DFT results

| Compound | Space group | Case | Method | Result |
|---|---|---|---|---|
| cubic AlRhZn2 | No. 225 | - | DFT-r2SCAN | formation energy -0.29 eV per atom |
| WB2C2 | P-6m2 | - | DFT-r2SCAN | magnetic moment 0.00 μB per atom |
| tetragonal GeO6Pb2Ti | No. 99 | - | DFT-HSE06 | formation energy -1.85 eV per atom |
| tetragonal AgGa3Sb2Te2 | No. 115 | - | r2SCAN+rVV10 | formation energy -0.24 eV per atom |
| monoclinic Br4MgMnPb2S2 | No. 14 | - | r2SCAN+U+rVV10 | calculated band gap 2.97 eV |
| tetragonal AsMo7NbSe | No. 99 | spin-orbit: if heavy | DFT-r2SCAN | resistivity at 300 K of a square wire 8 nm wide in r2SCAN, with any correction for spin-orbit coupling 40.3 μΩ cm |
| orthorhombic AuLaTe | No. 62 | - | DFT-PBEsol | calculated band gap 0.00 eV |
| trigonal ClCu2S | No. 164 | - | DFT-r2SCAN | magnetic moment 0.00 μB per atom |